Calculated properties

ordered GeS0.5Te0.5 (#8), +1% equibiaxial strain in (100)
functional: SevenNet-l3i5 (machine-learned potential)
remark: doubtful: it relaxed to a cell whose proportions differ from the given one's by over 8%
softest optical mode frequency at q = 0 (negative if unstable): 52.09 cm⁻¹

MnFeSn2 (#225)
functional: HSE12s
softest optical mode frequency at q = 0 (negative if unstable): 62.69 cm⁻¹